Simulation summary

At the HSE06+D3 level, GaAlSeS in P3m1 shows a calculated band gap of 2.26 eV.
At the hybrid DFT (HSE06) level, the Nb-Ta-Mo compound Nb3Ta2Mo2 in R-3m shows an energy of formation of -0.12 eV per atom.
At the hybrid DFT (HSE06) level, the strontium magnesium oxide SrMgO4 in C2 shows an energy of formation of -1.72 eV per atom.
According to DFT (r2SCAN), the Ag-Au-In-Bi compound AgAu2InBi2 in P-4m2 has a lattice constant a of 4.736 Å, a lattice constant c of 6.790 Å, a density of 11.28 g/cm³, a mean distance to the nearest neighbour of 2.911 Å and a mean distance from Au to its 8 nearest neighbours of 2.913 Å.
According to EAM (force field), Co4Ag in R-3m has a volume of 12.5 Å³ per atom.
According to BLYP, the Mo-Ni-Cu compound MoNi3Cu4 in P-4m2 has a density of states within about 0.4 eV of the Fermi level of 0.986 states/eV per atom and a largest spin moment on one atom of 0.000 μB.
At the DFT (r2SCAN) level, the In-Ir compound InIr5 in P-3m1 shows a volume of 15.1 Å³ per atom.
According to DFT (PBEsol), the Hf-Mn-Fe compound Hf4MnFe3 in P4/mmm has an energy of formation of -0.30 eV per atom.